When ordered ZnS$_{0.5}$Se$_{0.5}$ (space group P3m1) (+1% biaxial strain in the (0001) plane) is calculated with PET-OMAD-S (machine-learned potential), the mean lattice thermal conductivity at 300 K is 15.59 W/(m K), the lattice thermal conductivity across the c axis at 300 K is 16.59 W/(m K), the lattice thermal conductivity along the c axis at 300 K is 13.59 W/(m K) and the mean lattice thermal conductivity at 300 K with a single isotope of each element is 16.32 W/(m K). We ran DFT (PBEsol) on ordered In$_{0.5}$Ga$_{0.5}$Sb (space group P$\bar{4}$m2) (3 + 3 superlattice) and found that its mean lattice thermal conductivity at 300 K is 8.797 W/(m K), its lattice thermal conductivity across the c axis at 300 K is 9.751 W/(m K), its lattice thermal conductivity along the c axis at 300 K is 6.891 W/(m K) and its mean lattice thermal conductivity at 300 K with a single isotope of each element is 8.874 W/(m K). Experiment gives In0.5Ga0.5Sb (alloy, F-43m) a thermal conductivity of 0.053 W/(cm K) (polycrystal, 300 K). We ran DFT (r2SCAN) on Ag2ScAlO4 (space group P-3m1) (1 + 1 superlattice) and found that its mean lattice thermal conductivity at 300 K is 20.16 W/(m K), its lattice thermal conductivity across the c axis at 300 K is 18.73 W/(m K) and its mean lattice thermal conductivity at 300 K with a single isotope of each element is 20.31 W/(m K). When GeSi$_{2}$ (space group I$\bar{4}$m2) (-2% biaxial strain in the (001) plane) is calculated with PET-MAD-S 1.6 (machine-learned potential), the mean lattice thermal conductivity at 300 K is 81.15 W/(m K), the lattice thermal conductivity across the c axis at 300 K is 87.71 W/(m K) and the mean lattice thermal conductivity at 300 K with a single isotope of each element is 92.41 W/(m K). When gallium mononitride is calculated with DFT (PBEsol), the mean lattice thermal conductivity at 300 K is 223.9 W/(m K), the lattice thermal conductivity across the c axis at 300 K is 221.9 W/(m K), the lattice thermal conductivity along the c axis at 300 K is 227.8 W/(m K) and the mean lattice thermal conductivity at 300 K with a single isotope of each element is 304.8 W/(m K). In experiments on it, the thermal conductivity is 1.95 W/(cm K), or 195 W/(m K), the thermal conductivity is 2 W/(cm K) (single crystal, 1e+18 carriers per cm³, in the basal plane, 298 K, n-type, laser flash) and the thermal conductivity is 225 W/(m K) (wurtzite, along c, low defect density, natural isotopes). When cobalt triantimonide (space group Im$\bar{3}$) (at 0.5 GPa) is calculated with PET-MAD-S 1.6 (machine-learned potential), the mean lattice thermal conductivity at 300 K is 12.02 W/(m K) and the mean lattice thermal conductivity at 300 K with a single isotope of each element is 12.13 W/(m K). Measurements on CoSb3 (skutterudite, Im-3) at ambient pressure find a thermal conductivity of 10 W/(m K). When Zn$_{6}$S$_{5}$Se (space group C222) is calculated with PET-OMat-S+D3(BJ) (machine-learned potential), the mean lattice thermal conductivity at 300 K is 19.70 W/(m K) and the mean lattice thermal conductivity at 300 K with a single isotope of each element is 21.23 W/(m K). We ran PET-OMat-S+D3(BJ) (machine-learned potential) on AlOCl (space group Pmmn) and found that its mean lattice thermal conductivity at 300 K is 17.09 W/(m K) and its mean lattice thermal conductivity at 300 K with a single isotope of each element is 17.58 W/(m K). When ordered Mg$_{0.75}$Zn$_{0.25}$O (space group C2/m) is calculated with PET-OMat-S (machine-learned potential), the mean lattice thermal conductivity at 300 K is 10.79 W/(m K) and the mean lattice thermal conductivity at 300 K with a single isotope of each element is 11.12 W/(m K). We ran PET-OMat-S (machine-learned potential) on antifluorite disodium telluride and found that its mean lattice thermal conductivity at 300 K is 2.839 W/(m K) and its mean lattice thermal conductivity at 300 K with a single isotope of each element is 2.859 W/(m K). We ran PET-OMat-S (machine-learned potential) on Ga$_{3}$InP$_{3}$As (space group P3m1) and found that its mean lattice thermal conductivity at 300 K is 29.85 W/(m K), its lattice thermal conductivity across the c axis at 300 K is 32.34 W/(m K), its lattice thermal conductivity along the c axis at 300 K is 24.86 W/(m K) and its mean lattice thermal conductivity at 300 K with a single isotope of each element is 30.47 W/(m K). When ordered GaP$_{0.75}$As$_{0.25}$ (space group P$\bar{4}$3m) is calculated with PET-MAD-S 1.6 (machine-learned potential), the mean lattice thermal conductivity at 300 K is 41.85 W/(m K) and the mean lattice thermal conductivity at 300 K with a single isotope of each element is 43.35 W/(m K). We ran PET-OMat-S (machine-learned potential) on zinc indate (space group Imma) and found that its mean lattice thermal conductivity at 300 K is 8.874 W/(m K) and its mean lattice thermal conductivity at 300 K with a single isotope of each element is 8.915 W/(m K). We ran DFT (r2SCAN) on ordered Sn$_{0.125}$Si$_{0.875}$ (space group P$\bar{4}$3m) and found that its mean lattice thermal conductivity at 300 K is 49.76 W/(m K) and its mean lattice thermal conductivity at 300 K with a single isotope of each element is 55.55 W/(m K). When B3 magnesium telluride (+2.4% uniaxial strain along [001]) is calculated with PET-OMat-S (machine-learned potential), the mean lattice thermal conductivity at 300 K is 15.46 W/(m K), the lattice thermal conductivity across the c axis at 300 K is 15.08 W/(m K), the lattice thermal conductivity along the c axis at 300 K is 16.22 W/(m K) and the mean lattice thermal conductivity at 300 K with a single isotope of each element is 16.05 W/(m K). We ran PET-OMat-S (machine-learned potential) on ordered Ga$_{0.25}$Al$_{0.75}$N (space group C2/m) (at 4 GPa) and found that its mean lattice thermal conductivity at 300 K is 22.13 W/(m K) and its mean lattice thermal conductivity at 300 K with a single isotope of each element is 22.27 W/(m K).